Computed values

| crystal | space group | theory | remark | result |
|---|---|---|---|---|
| SrMgAg2In2 | P-3m1 | PET-MAD-S 1.6 (machine-learned potential) | - | elastic stiffness coefficient c44 12.18 GPa; Poisson's ratio (Voigt–Reuss–Hill average) 0.325; longitudinal sound velocity vl (polycrystalline) 3.380 km s⁻¹; vt (polycrystal) 1.720 km s⁻¹; Debye temperature ΘD from the average sound velocity 197.3 K |
| SrCdAgSn2 | I-4m2 | PET-OMat-S (machine-learned potential) | - | elastic stiffness coefficient c44 8.54 GPa; Poisson's ratio (Voigt–Reuss–Hill average) 0.363; longitudinal sound velocity vl (polycrystalline) 3.035 km s⁻¹; vt (polycrystal) 1.407 km s⁻¹; Debye temperature ΘD from the average sound velocity 156.2 K |
| Sn2Pb3S3Se2 | R-3m | PET-MAD-S 1.6 (machine-learned potential) | - | elastic stiffness coefficient c44 39.70 GPa; Poisson's ratio (Voigt–Reuss–Hill average) 0.291; longitudinal sound velocity vl (polycrystalline) 3.555 km s⁻¹; vt (polycrystal) 1.931 km s⁻¹; Debye temperature ΘD from the average sound velocity 213.6 K |
| PdCuZn | I4mm | PET-OMAD-S (machine-learned potential) | - | elastic stiffness coefficient c44 91.93 GPa; Poisson's ratio (Voigt–Reuss–Hill average) 0.377 |
| LaRhAsF | P4/nmm | PET-MAD-S 1.6 (machine-learned potential) | - | elastic stiffness coefficient c44 56.36 GPa; Poisson's ratio (Voigt–Reuss–Hill average) 0.316; longitudinal sound velocity vl (polycrystalline) 4.477 km s⁻¹; vt (polycrystal) 2.320 km s⁻¹; Debye temperature ΘD from the average sound velocity 296.9 K |
| RhNiSi4 | R-3m | PET-OMat-S (machine-learned potential) | - | elastic stiffness coefficient c44 34.22 GPa; Poisson's ratio (Voigt–Reuss–Hill average) 0.410; longitudinal sound velocity vl (polycrystalline) 6.016 km s⁻¹; vt (polycrystal) 2.354 km s⁻¹; Debye temperature ΘD from the average sound velocity 327.2 K |
| LaCu2Si3 | P6/mmm | MACE-MPA-0 (machine-learned potential) | - | elastic stiffness coefficient c44 35.18 GPa; Poisson's ratio (Voigt–Reuss–Hill average) 0.358; longitudinal sound velocity vl (polycrystalline) 4.808 km s⁻¹; vt (polycrystal) 2.263 km s⁻¹; Debye temperature ΘD from the average sound velocity 296.3 K |
| BaCaLi2P2 | P-3m1 | PET-MAD-S 1.6 (machine-learned potential) | - | elastic stiffness coefficient c44 35.93 GPa; Poisson's ratio (Voigt–Reuss–Hill average) 0.219; longitudinal sound velocity vl (polycrystalline) 5.258 km s⁻¹; vt (polycrystal) 3.155 km s⁻¹; Debye temperature ΘD from the average sound velocity 370.4 K |
| YZn2 | P-62m | SevenNet-0 (machine-learned potential) | - | elastic stiffness coefficient c44 24.00 GPa; Poisson's ratio (Voigt–Reuss–Hill average) 0.394; longitudinal sound velocity vl (polycrystalline) 3.783 km s⁻¹; vt (polycrystal) 1.583 km s⁻¹; Debye temperature ΘD from the average sound velocity 195.3 K |
| Ga5P2AsSb2 | I-4m2 | PET-MAD-S 1.6 (machine-learned potential) | - | elastic stiffness coefficient c44 49.53 GPa; Poisson's ratio (Voigt–Reuss–Hill average) 0.242; hardness (Vickers, empirical estimate) 5.836 GPa; longitudinal sound velocity vl (polycrystalline) 4.744 km s⁻¹; vt (polycrystal) 2.769 km s⁻¹; Debye temperature ΘD from the average sound velocity 316.9 K |
| TiNb5Al2C4 | P3m1 | PET-OMAD-S (machine-learned potential) | - | elastic stiffness coefficient c44 134.2 GPa; Poisson's ratio (Voigt–Reuss–Hill average) 0.235; longitudinal sound velocity vl (polycrystalline) 7.079 km s⁻¹; vt (polycrystal) 4.167 km s⁻¹; Debye temperature ΘD from the average sound velocity 582.3 K |
| NbVIr2 | P4/mmm | PET-OMat-S (machine-learned potential) | - | elastic stiffness coefficient c44 136.8 GPa; Poisson's ratio (Voigt–Reuss–Hill average) 0.294; longitudinal sound velocity vl (polycrystalline) 5.349 km s⁻¹; vt (polycrystal) 2.890 km s⁻¹; Debye temperature ΘD from the average sound velocity 389.2 K |
| CaHfNbIr2 | I-4m2 | PET-OMat-S (machine-learned potential) | - | elastic stiffness coefficient c44 35.36 GPa; Poisson's ratio (Voigt–Reuss–Hill average) 0.365; longitudinal sound velocity vl (polycrystalline) 4.137 km s⁻¹; vt (polycrystal) 1.910 km s⁻¹; Debye temperature ΘD from the average sound velocity 230.1 K |
| Fe4Pd5 | I4/mmm | MACE-MPA-0 (machine-learned potential) | doubtful: the cell is unstable against strain in DFT | elastic stiffness coefficient c44 95.39 GPa; Poisson's ratio (Voigt–Reuss–Hill average) 0.323; longitudinal sound velocity vl (polycrystalline) 5.040 km s⁻¹; vt (polycrystal) 2.579 km s⁻¹; Debye temperature ΘD from the average sound velocity 355.3 K |
| Mg3AlN3 | P4/mmm | SevenNet-0 (machine-learned potential) | - | elastic stiffness coefficient c44 19.14 GPa; Poisson's ratio (Voigt–Reuss–Hill average) 0.312 |
| Fr3OI | P63/mmc | PET-MAD-S 1.6+D3(BJ) (machine-learned potential) | - | elastic stiffness coefficient c44 1.70 GPa; Poisson's ratio (Voigt–Reuss–Hill average) 0.316; longitudinal sound velocity vl (polycrystalline) 1.600 km s⁻¹; vt (polycrystal) 0.831 km s⁻¹; Debye temperature ΘD from the average sound velocity 79.20 K |
| MgSc2Cu | P4/mmm | MACE-MPA-0 (machine-learned potential) | - | elastic stiffness coefficient c44 48.63 GPa; Poisson's ratio (Voigt–Reuss–Hill average) 0.273; longitudinal sound velocity vl (polycrystalline) 5.134 km s⁻¹; vt (polycrystal) 2.870 km s⁻¹; Debye temperature ΘD from the average sound velocity 348.0 K |
| Li2BeSnS4 | I-4 | MACE-MPA-0 (machine-learned potential) | - | elastic stiffness coefficient c44 35.37 GPa; Poisson's ratio (Voigt–Reuss–Hill average) 0.280; longitudinal sound velocity vl (polycrystalline) 5.100 km s⁻¹; vt (polycrystal) 2.818 km s⁻¹; Debye temperature ΘD from the average sound velocity 344.8 K |
| Ag8Al | I4/mmm | GFN1-xTB (tight binding) | - | elastic stiffness coefficient c44 27.37 GPa; Poisson's ratio (Voigt–Reuss–Hill average) 0.412; longitudinal sound velocity vl (polycrystalline) 3.780 km s⁻¹; vt (polycrystal) 1.463 km s⁻¹; Debye temperature ΘD from the average sound velocity 186.6 K |
| Ba3OSe2 | P-3m1 | MACE-MPA-0 (machine-learned potential) | - | elastic stiffness coefficient c44 25.31 GPa; Poisson's ratio (Voigt–Reuss–Hill average) 0.328; longitudinal sound velocity vl (polycrystalline) 3.412 km s⁻¹; vt (polycrystal) 1.726 km s⁻¹; Debye temperature ΘD from the average sound velocity 182.3 K |
| Hf3Ni | P4/mmm | MACE-MPA-0 (machine-learned potential) | - | elastic stiffness coefficient c44 53.71 GPa; Poisson's ratio (Voigt–Reuss–Hill average) 0.336; longitudinal sound velocity vl (polycrystalline) 3.619 km s⁻¹; vt (polycrystal) 1.797 km s⁻¹; Debye temperature ΘD from the average sound velocity 224.7 K |
| MgFeO2 | I41/amd | MACE-MPA-0 (machine-learned potential) | doubtful: it relaxed to a cell whose proportions differ from the given one's by over 8% | elastic stiffness coefficient c44 73.35 GPa; Poisson's ratio (Voigt–Reuss–Hill average) 0.345; longitudinal sound velocity vl (polycrystalline) 6.733 km s⁻¹; vt (polycrystal) 3.277 km s⁻¹; Debye temperature ΘD from the average sound velocity 500.6 K |
| ScAl2N3 | I-4m2 | PET-OMAD-S (machine-learned potential) | - | elastic stiffness coefficient c44 78.98 GPa; Poisson's ratio (Voigt–Reuss–Hill average) 0.321; longitudinal sound velocity vl (polycrystalline) 8.976 km s⁻¹; vt (polycrystal) 4.606 km s⁻¹; Debye temperature ΘD from the average sound velocity 677.6 K |
| V2Pt3Ir3 | P-6m2 | PET-MAD-S 1.6 (machine-learned potential) | - | elastic stiffness coefficient c44 128.8 GPa; Poisson's ratio (Voigt–Reuss–Hill average) 0.268; longitudinal sound velocity vl (polycrystalline) 5.132 km s⁻¹; vt (polycrystal) 2.889 km s⁻¹; Debye temperature ΘD from the average sound velocity 395.4 K |
| Na2MgZnAs2 | P-4m2 | PET-OMat-S (machine-learned potential) | - | elastic stiffness coefficient c44 8.55 GPa; Poisson's ratio (Voigt–Reuss–Hill average) 0.320; longitudinal sound velocity vl (polycrystalline) 4.203 km s⁻¹; vt (polycrystal) 2.161 km s⁻¹; Debye temperature ΘD from the average sound velocity 255.2 K |
| ZrMoSi | P-62m | MACE-MPA-0 (machine-learned potential) | - | elastic stiffness coefficient c44 103.4 GPa; Poisson's ratio (Voigt–Reuss–Hill average) 0.295; longitudinal sound velocity vl (polycrystalline) 6.764 km s⁻¹; vt (polycrystal) 3.647 km s⁻¹; Debye temperature ΘD from the average sound velocity 473.1 K |
| TiSnTe4 | I-4 | PET-OMAD-S (machine-learned potential) | - | elastic stiffness coefficient c44 9.87 GPa; Poisson's ratio (Voigt–Reuss–Hill average) 0.317; longitudinal sound velocity vl (polycrystalline) 2.123 km s⁻¹; vt (polycrystal) 1.099 km s⁻¹; Debye temperature ΘD from the average sound velocity 113.7 K |
| WAg5 | R32 | SevenNet-0 (machine-learned potential) | - | elastic stiffness coefficient c44 29.46 GPa; Poisson's ratio (Voigt–Reuss–Hill average) 0.380; longitudinal sound velocity vl (polycrystalline) 3.610 km s⁻¹; vt (polycrystal) 1.588 km s⁻¹; Debye temperature ΘD from the average sound velocity 204.1 K |
| Ti6AgGa | P-6m2 | PET-OMat-S (machine-learned potential) | - | elastic stiffness coefficient c44 51.34 GPa; Poisson's ratio (Voigt–Reuss–Hill average) 0.300; longitudinal sound velocity vl (polycrystalline) 5.542 km s⁻¹; vt (polycrystal) 2.961 km s⁻¹; Debye temperature ΘD from the average sound velocity 384.3 K |
| Na2GaAlO4 | I-4 | MACE-MPA-0 (machine-learned potential) | - | elastic stiffness coefficient c44 59.12 GPa; Poisson's ratio (Voigt–Reuss–Hill average) 0.291; longitudinal sound velocity vl (polycrystalline) 6.101 km s⁻¹; vt (polycrystal) 3.313 km s⁻¹; Debye temperature ΘD from the average sound velocity 465.9 K |
| GaAlNP | P3m1 | PBEsol | - | elastic stiffness coefficient c44 51.99 GPa; Poisson's ratio (Voigt–Reuss–Hill average) 0.280; hardness (Vickers, empirical estimate) 8.904 GPa; longitudinal sound velocity vl (polycrystalline) 7.051 km s⁻¹; vt (polycrystal) 3.896 km s⁻¹; Debye temperature ΘD from the average sound velocity 522.4 K |
| Zn2SeTe | P3m1 | PET-OMAD-S (machine-learned potential) | - | elastic stiffness coefficient c44 20.67 GPa; Poisson's ratio (Voigt–Reuss–Hill average) 0.303; longitudinal sound velocity vl (polycrystalline) 3.973 km s⁻¹; vt (polycrystal) 2.111 km s⁻¹; Debye temperature ΘD from the average sound velocity 239.7 K |